{"formula": "BP/WSSe heterobilayer (BP above, WSSe ordered Se–W–S bottom to top) in the AbA Ba stacking", "case": "sites lettered from the bottom, anions in capitals, strained to a common lattice", "xc": "rev-vdW-DF2", "remark": "not checked against measurements", "electrostatic potential difference (vacuum above minus vacuum below) [mV]": -640.9, "ω_shear (rigid layers) [cm⁻¹]": 12.1, "interlayer breathing frequency ωLB in the rigid-layer model [cm⁻¹]": 52.8}
{"formula": "a bilayer of ZrSSe (S-Zr-Se from the bottom) on SnSe2 midway between AbC AcB and AbC BaC stacking", "case": "sites lettered from the bottom, anions in capitals, strained to a common lattice", "xc": "HSE06-D3(BJ) on r2SCAN+rVV10 geometries", "remark": "not checked against measurements", "electrostatic potential difference (vacuum above minus vacuum below) [mV]": -93.8}
{"formula": "bilayer of GaSe-type GaInS2 (S-In-Ga-S from the bottom) on SnSe2 in AbC AbbA stacking", "case": "sites lettered from the bottom, anions in capitals, strained to a common lattice", "xc": "HSE06-D3(BJ) on r2SCAN+rVV10 geometries", "remark": "not checked against measurements", "electrostatic potential difference (vacuum above minus vacuum below) [mV]": 347.9}
{"formula": "CdCl2 on SnSe2, parallel, AbC CaB stacking", "case": "sites lettered from the bottom, anions in capitals, strained to a common lattice", "xc": "optB86b-vdW", "remark": "not checked against measurements", "electrostatic potential difference (vacuum above minus vacuum below) [mV]": 49.4}